scalar-relativistic r2SCAN gives an isolated pair of neutral Br and Rh atoms (lowest electronic state found, relative to the separate atoms) (remark: not checked against measurements) a potential energy of interaction with the atoms 1.5 Å apart of 14.58 eV, a potential energy of interaction with the atoms 1.6 Å apart of 7.778 eV, a potential energy of interaction with the atoms 1.8 Å apart of 0.642 eV, a potential energy of interaction with the atoms 2 Å apart of -2.118 eV and a potential energy of interaction with the atoms 2.2 Å apart of -3.145 eV.

scalar-relativistic CCSD(T) predicts that a pair of neutral Fe and Ag atoms in vacuum (lowest state found, E(AB) − E(A) − E(B)) (remark: not checked against measurements) has a potential energy of interaction with the atoms 0.3 Å apart of 7854.6 eV, a potential energy of interaction with the atoms 0.35 Å apart of 5279.8 eV, a potential energy of interaction with the atoms 0.4 Å apart of 3672.4 eV, a potential energy of interaction with the atoms 0.45 Å apart of 2637.7 eV, a potential energy of interaction with the atoms 0.5 Å apart of 1944.5 eV and a potential energy of interaction with the atoms 0.6 Å apart of 1035.0 eV.

scalar-relativistic CCSD(T) gives an isolated pair of neutral Fe and Nb atoms (lowest electronic state found, relative to the separate atoms) (remark: not checked against measurements; less sure, as one determinant describes the pair poorly) a potential energy of interaction with the atoms 1.1 Å apart of 53.77 eV, a potential energy of interaction with the atoms 1.3 Å apart of 15.65 eV, a potential energy of interaction with the atoms 1.5 Å apart of 2.439 eV and a potential energy of interaction with the atoms 1.6 Å apart of -0.091 eV.

scalar-relativistic PBE0 gives a pair of neutral He and Ga atoms in vacuum (lowest state found, E(AB) − E(A) − E(B)) (remark: not checked against measurements) a potential energy of interaction with the atoms 2.2 Å apart of 0.206 eV, a potential energy of interaction with the atoms 2.4 Å apart of 0.099 eV, a potential energy of interaction with the atoms 2.6 Å apart of 0.043 eV and a potential energy of interaction with the atoms 2.8 Å apart of 0.015 eV.

scalar-relativistic MP2 predicts that a pair of neutral F and Xe atoms in vacuum (lowest state found, E(AB) − E(A) − E(B)) (remark: not checked against measurements) has a potential energy of interaction with the atoms 0.5 Å apart of 953.1 eV, a potential energy of interaction with the atoms 0.6 Å apart of 548.0 eV, a potential energy of interaction with the atoms 0.7 Å apart of 336.8 eV, a potential energy of interaction with the atoms 0.8 Å apart of 212.3 eV, a potential energy of interaction with the atoms 0.9 Å apart of 131.4 eV and a potential energy of interaction with the atoms 1 Å apart of 80.06 eV.

scalar-relativistic r2SCAN gives a pair of neutral In and Sn atoms in vacuum (lowest state found, E(AB) − E(A) − E(B)) (remark: not checked against measurements) a potential energy of interaction with the atoms 2.4 Å apart of -1.445 eV.

scalar-relativistic MP2 gives a pair of neutral Y and Lu atoms in vacuum (lowest state found, E(AB) − E(A) − E(B)) (remark: not checked against measurements; less sure, as one determinant describes the pair poorly) a potential energy of interaction with the atoms 0.5 Å apart of 3230.6 eV and a potential energy of interaction with the atoms 2.6 Å apart of -0.322 eV.

scalar-relativistic LDA gives a pair of neutral Rb and Y atoms in vacuum (lowest state found, E(AB) − E(A) − E(B)) (remark: not checked against measurements) a potential energy of interaction with the atoms 0.7 Å apart of 712.9 eV, a potential energy of interaction with the atoms 0.8 Å apart of 451.3 eV, a potential energy of interaction with the atoms 0.9 Å apart of 297.2 eV, a potential energy of interaction with the atoms 1 Å apart of 199.1 eV, a potential energy of interaction with the atoms 1.1 Å apart of 136.0 eV and a potential energy of interaction with the atoms 1.2 Å apart of 93.73 eV.

scalar-relativistic MP2 predicts that an isolated pair of neutral Ne and Na atoms (lowest electronic state found, relative to the separate atoms) (remark: not checked against measurements) has a potential energy of interaction with the atoms 0.35 Å apart of 788.3 eV, a potential energy of interaction with the atoms 0.4 Å apart of 554.7 eV, a potential energy of interaction with the atoms 0.45 Å apart of 400.3 eV, a potential energy of interaction with the atoms 0.5 Å apart of 296.4 eV, a potential energy of interaction with the atoms 0.6 Å apart of 175.8 eV and a potential energy of interaction with the atoms 0.7 Å apart of 116.7 eV.

scalar-relativistic r2SCAN gives an isolated Ga⁰–Ga⁰ atom pair (lowest state found, E(AB) − E(A) − E(B)) (remark: not checked against measurements) a potential energy of interaction with the atoms 1.2 Å apart of 38.88 eV, a potential energy of interaction with the atoms 1.3 Å apart of 24.54 eV, a potential energy of interaction with the atoms 1.4 Å apart of 15.43 eV, a potential energy of interaction with the atoms 1.5 Å apart of 9.494 eV, a potential energy of interaction with the atoms 1.6 Å apart of 5.569 eV and a potential energy of interaction with the atoms 1.8 Å apart of 1.213 eV.

scalar-relativistic r2SCAN predicts that a pair of neutral H and Sn atoms in vacuum (lowest state found, E(AB) − E(A) − E(B)) (remark: not checked against measurements) has a potential energy of interaction with the atoms 0.25 Å apart of 660.8 eV, a potential energy of interaction with the atoms 0.3 Å apart of 447.8 eV, a potential energy of interaction with the atoms 0.35 Å apart of 310.1 eV, a potential energy of interaction with the atoms 0.4 Å apart of 219.1 eV, a potential energy of interaction with the atoms 0.45 Å apart of 158.1 eV and a potential energy of interaction with the atoms 0.5 Å apart of 116.6 eV.

scalar-relativistic MP2 predicts that a pair of neutral Cd and Re atoms in vacuum (lowest state found, E(AB) − E(A) − E(B)) (remark: not checked against measurements; lacks spin-orbit coupling, which matters here) has a potential energy of interaction with the atoms 1.1 Å apart of 173.5 eV, a potential energy of interaction with the atoms 1.2 Å apart of 113.3 eV, a potential energy of interaction with the atoms 1.3 Å apart of 75.22 eV, a potential energy of interaction with the atoms 1.4 Å apart of 50.77 eV, a potential energy of interaction with the atoms 1.5 Å apart of 35.27 eV and a potential energy of interaction with the atoms 1.6 Å apart of 23.98 eV.

scalar-relativistic CCSD(T) predicts that an isolated pair of neutral H and Ca atoms (lowest electronic state found, relative to the separate atoms) (remark: not checked against measurements; less sure, as one determinant describes the pair poorly) has a potential energy of interaction with the atoms 0.8 Å apart of 17.88 eV.

scalar-relativistic r2SCAN gives an isolated pair of neutral Lu and Bi atoms (lowest electronic state found, relative to the separate atoms) (remark: not checked against measurements; lacks spin-orbit coupling, which matters here) a potential energy of interaction with the atoms 2 Å apart of 4.154 eV, a potential energy of interaction with the atoms 2.2 Å apart of 0.252 eV, a potential energy of interaction with the atoms 2.4 Å apart of -1.429 eV and a potential energy of interaction with the atoms 2.6 Å apart of -1.917 eV.

scalar-relativistic CCSD(T) gives a pair of neutral Se and Zr atoms in vacuum (lowest state found, E(AB) − E(A) − E(B)) (remark: not checked against measurements) a potential energy of interaction with the atoms 0.9 Å apart of 258.4 eV, a potential energy of interaction with the atoms 1 Å apart of 169.9 eV, a potential energy of interaction with the atoms 1.1 Å apart of 112.3 eV, a potential energy of interaction with the atoms 1.3 Å apart of 48.62 eV, a potential energy of interaction with the atoms 1.4 Å apart of 31.67 eV and a potential energy of interaction with the atoms 1.5 Å apart of 19.17 eV.

scalar-relativistic LDA gives a pair of neutral Ir and Pt atoms in vacuum (lowest state found, E(AB) − E(A) − E(B)) (remark: not checked against measurements) a potential energy of interaction with the atoms 1 Å apart of 313.4 eV.